{"formula": "K2HfTaO6", "sg": "Fm-3m", "xc": "r²SCAN+D3(BJ)-ATM", "electronic DOS in a window of about ±0.4 eV centered on the Fermi energy [states/eV per atom]": 0.489}
{"formula": "Ba2CuGe3", "sg": "Fmmm", "case": "neutral point defect V_Ge (site 1 of 2), 24 atoms per supercell, pure elements as reference", "xc": "r²SCAN+SOC", "formation energy [eV]": 1.96}
{"formula": "Tl2Te3", "sg": "C2/c", "case": "(010) face, 9.7 Å thin film", "xc": "HSE", "conduction band minimum below the vacuum level [eV]": 3.69}
{"formula": "Bi2Ge3O9", "sg": "P6_3/m", "case": "point defect Ta_Ge, 1/6 substitution", "xc": "rev-vdW-DF2", "theoretical widest band gap in the vicinity of the Fermi level [eV]": 2.975, "theoretical energy gap between occupied and unoccupied states [eV]": 0.000}
{"formula": "Ti2TaFe", "sg": "P4/mmm", "xc": "PET-OMat-S (machine-learned potential)", "remark": "without LO-TO splitting", "highest phonon wavenumber at q = 0 (without LO–TO splitting) [cm-1]": 298}
{"formula": "RuRh7", "sg": "Fm-3m", "case": "neutral Ru-on-Rh antisite (next to 12 Rh), 32-atom cell", "xc": "DFT-LDA", "electronic DOS in a window of about ±0.4 eV centered on the Fermi energy [states/eV per atom]": 1.288}
{"formula": "Nb4Cu8Al3Ga", "sg": "I4/mmm", "xc": "PET-OMAD-S (machine-learned potential)", "shear sound speed (polycrystalline) [km s⁻¹]": 2.569, "Debye temperature from elastic wave velocities [K]": 359.3}
{"formula": "Y5SiSe5", "sg": "C2/m", "xc": "r²SCAN", "lattice parameter a [angstrom]": 12.97, "lattice parameter b [angstrom]": 5.764, "c lattice constant [angstrom]": 8.159, "mass density [g/cm^3]": 4.977, "nearest-neighbor distance averaged over all atoms [angstrom]": 2.852, "cell angle beta (conventional cell) [degrees]": 108.4}
{"formula": "Hf2CrIn", "sg": "P4/mmm", "case": "(110) face, 4.6 Å thin film", "xc": "GGA-PBEsol", "surface energy [J m-2]": 1.83}
{"formula": "Zn7S3Te3Se", "sg": "Cm", "xc": "r²SCAN", "average distance between Te and its 4 nearest neighbours [angstrom]": 2.607, "average distance between Se and its 4 nearest neighbours [angstrom]": 2.453}
{"formula": "K4Ru2OCl10", "sg": "I4/mmm", "case": "point defect Ca_K (12-fold site), doped with 12.5% calcium", "xc": "GGA-PBEsol", "lattice parameter a [angstrom]": 7.072, "c lattice constant [angstrom]": 16.84, "atomic volume change ΔΩ/Ω0 [%]": -1.284}
{"formula": "karrooite (MgTi2O5)", "sg": "Cmcm", "case": "S substituting for O (next to 1 Mg and 3 Ti), 1 in 30", "xc": "HISS", "theoretical widest band gap in the vicinity of the Fermi level [eV]": 4.137, "theoretical energy gap between occupied and unoccupied states [eV]": 4.137, "experimental value": "undoped MgTi2O5 (Cmcm): band gap = 3.6 eV (298 K)"}
{"formula": "Mg3Y3Cu2Ga", "sg": "P-62m", "case": "(10-10) surface, 19.3 Å film", "xc": "GGA-PBEsol", "surface energy [J m-2]": 1.28}
{"formula": "ScHfAg", "sg": "Pnma", "case": "(001) face, 18.1 Å thin film", "xc": "DFT-LDA", "theoretical bandgap energy [eV]": 0.00}
{"formula": "Sc3Ta2NbC6", "case": "(010) film, about 14 Å thick ({11-20} on the underlying hexagonal axes), with Y for the outermost Sc", "xc": "HSE", "theoretical bandgap energy [eV]": 0.00}
{"formula": "LiBa2AgP2", "sg": "P-6m2", "xc": "GGA-PBEsol", "elastic stiffness coefficient c13 [GPa]": 29.33, "elastic stiffness coefficient c33 [GPa]": 74.47, "elastic stiffness coefficient c44 [GPa]": 32.72, "ν (Hill average)": 0.227, "longitudinal sound velocity vl (polycrystalline) [km s⁻¹]": 4.375, "shear sound speed (polycrystalline) [km s⁻¹]": 2.600}
{"formula": "Ba2MgS2I2", "sg": "I4/mmm", "xc": "Hartree-Fock", "theoretical bandgap energy [eV]": 9.06}
{"formula": "Mg3CdSn2O8", "sg": "Imm2", "case": "point defect N_O (next to 1 Cd, 2 Mg and 1 Sn), 1/16 substitution", "xc": "GGA-PBEsol", "total magnetic moment per cell [μB]": 1, "largest local magnetic moment (spin contribution) [μB]": 0.639}
{"formula": "HfPtS2Se2", "sg": "P3m1", "case": "point defect Te_Se (next to 3 Pt), 1/8 substitution", "xc": "optB88-vdW", "remark": "doubtful: it includes the strain energy of another functional's geometry", "substitution energy [eV]": 0.24}
{"formula": "MgTiZn2", "sg": "P4/mmm", "case": "point defect Li_Zn, 1/16 substitution", "xc": "HSE", "electronic DOS in a window of about ±0.4 eV centered on the Fermi energy [states/eV per atom]": 0.409}
{"formula": "Y2S2Se", "sg": "Immm", "xc": "GGA-PBEsol", "mean atomic volume [Å^3/atom]": 26.7}
{"formula": "HfSn2S3Se3", "case": "two-dimensional (2D) nanosheet", "xc": "HSE", "theoretical widest band gap in the vicinity of the Fermi level [eV]": 1.267, "theoretical energy gap between occupied and unoccupied states [eV]": 1.267}
{"formula": "Pb3ZnSTeSe2", "sg": "Amm2", "xc": "GGA-PBEsol", "theoretical bandgap energy [eV]": 0.24}
{"formula": "Mo3S2Se4", "case": "two-dimensional (2D) nanosheet", "xc": "HSE", "remark": "doubtful", "conduction band minimum below the vacuum level [eV]": 3.63}
{"formula": "Zr2MoRh", "sg": "P4/mmm", "case": "neutral Zr-on-Rh antisite, 32-atom cell", "xc": "r²SCAN", "mean outward NN displacement Δr around the defect [angstrom]": 0.089, "largest displacement of a host atom [angstrom]": 0.125}
{"formula": "Sc5As4Se", "sg": "Immm", "case": "(010) face, 10.8 Å thin film", "xc": "BEEF-vdW", "electronic DOS in a window of about ±0.2 eV centered on the Fermi energy [states/eV per atom]": 0.252}
{"formula": "La4Rh3", "sg": "I-43d", "case": "neutral point defect V_Rh, Rh-rich limit, 28-atom supercell", "xc": "PET-OMat-S (machine-learned potential)", "formation energy [eV]": 1.29}
{"formula": "KTaO3", "sg": "R-3", "case": "(11-20) face, 10.9 Å thin film", "xc": "TM", "IP [eV]": 6.31}
{"formula": "Hf2ZrS2Se4", "sg": "P-3m1", "case": "point defect Ta_Zr, 1/4 substitution", "xc": "r²SCAN+D3(BJ)", "lattice parameter a [angstrom]": 3.699, "c lattice constant [angstrom]": 18.29, "average nearest-neighbor distance at the 6-coordinate dopant site [angstrom]": 2.605, "atomic volume change ΔΩ/Ω0 [%]": -1.303}
{"formula": "V3Mo5N8", "sg": "P2/m", "case": "neutral vanadium antisite on the molybdenum site (site 1 of 4), cell size N_atoms = 32", "xc": "r²SCAN+rVV10", "electronic DOS in a window of about ±0.4 eV centered on the Fermi energy [states/eV per atom]": 0.323}
{"formula": "MgLaAgSi2", "sg": "I-4m2", "case": "(100) surface, 4.2 Å film", "xc": "r²SCAN", "WF [eV]": 3.18}
{"formula": "MnAg3S4", "sg": "I-42m", "case": "(100) surface, 11.2 Å film", "xc": "r²SCAN", "net magnetization [μ_B/atom]": 0.25}